{"compound": "Σ3 (111)[11̄0] symmetric tilt grain-boundary diffusion of the substitutional Ti–vacancy pair, vacancy on Ni sites, in CsCl-type NiAl", "method": "PBEsol", "remark": "not checked against measurements; the defect's lowest form includes an antisite, and might come apart", "energy of the defect at the boundary minus that of the same defect in bulk NiAl [eV]": -1.13}